DFT results

[r2SCAN+rVV10] Ba₄RhI₃ (space group P2/c): formation energy from the elements = -1.29 eV per atom